Simulation summary

Task: estimate the r²SCAN result for Sc3IrGe2 in #62.
Answer: nearest neighbours (Ir–Ge) 2.53 Å and nearest neighbours (Sc–Ir) 2.65 Å

Q: What does r²SCAN+rVV10 give for Ba2SrAl2Sb4 in C2/m?
A: The nearest neighbours (Al–Sb) is 2.62 Å, the nearest neighbours (Sr–Sb) is 3.28 Å and the nearest neighbours (Ba–Sb) is 3.49 Å.

Q: What does r²SCAN give for Ti6CrGa2 in #189?
A: The nearest neighbours (Ti–Cr) is 2.51 Å and the nearest neighbours (Ti–Ga) is 2.74 Å.

Task: estimate the r²SCAN result for Cm2MoN4 in #70.
Answer: nearest neighbours (Mo–N) 1.86 Å and nearest neighbours (Cm–N) 2.39 Å

Q: What does r²SCAN give for LaAuZn in #194?
A: The nearest neighbours (Au–Zn) is 2.67 Å and the nearest neighbours (La–Zn) is 3.27 Å.

Task: estimate the r²SCAN+rVV10 result for Co3Bi2Se2 in C2/m.
Answer: nearest neighbours (Co–Se) 2.28 Å and nearest neighbours (Co–Bi) 2.57 Å

Q: What does r²SCAN+U give for Ra2YbMoO6 in R-3m?
A: The nearest neighbours (Mo–O) is 1.98 Å, the nearest neighbours (Yb–O) is 2.25 Å and the nearest neighbours (Ra–O) is 2.97 Å.

Task: estimate the r²SCAN result for Li3RhO4 in #12.
Answer: nearest neighbours (Rh–O) 1.88 Å and nearest neighbours (Li–O) 2.00 Å

Q: What does r²SCAN give for Pr5Ta2O12 in #12?
A: The nearest neighbours (Ta–O) is 1.96 Å and the nearest neighbours (Pr–O) is 2.40 Å.

Task: estimate the r²SCAN result for YScS2 in #160.
Answer: nearest neighbours (Sc–S) 2.55 Å and nearest neighbours (Y–S) 2.73 Å

Task: estimate the r²SCAN+rVV10 result for RbCu2TaSe4 in #40.
Answer: nearest neighbours (Ta–Se) 2.40 Å, nearest neighbours (Cu–Se) 2.42 Å and nearest neighbours (Rb–Se) 3.49 Å

Q: What does r²SCAN+U give for Ge2W9O27 in Cm?
A: The nearest neighbours (W–O) is 1.80 Å and the nearest neighbours (Ge–O) is 1.85 Å.

Q: What does r²SCAN+U give for Pb2InNpCl8 in P2/m?
A: The nearest neighbours (Np–Cl) is 2.75 Å, the nearest neighbours (Pb–Cl) is 2.82 Å and the nearest neighbours (In–Cl) is 3.09 Å.

Task: estimate the r²SCAN+rVV10 result for RbTl2U3S8 in #160.
Answer: nearest neighbours (U–S) 2.64 Å, nearest neighbours (Tl–S) 2.94 Å and nearest neighbours (Rb–S) 3.13 Å

Task: estimate the r²SCAN+rVV10 result for K3PmTb2Se6 in #12.
Answer: nearest neighbours (Tb–Se) 2.89 Å, nearest neighbours (Pm–Se) 2.94 Å and nearest neighbours (K–Se) 3.25 Å

Task: estimate the r²SCAN result for La2CdIn in #225.
Answer: nearest neighbours (La–Cd) 3.42 Å and nearest neighbours (La–In) 3.42 Å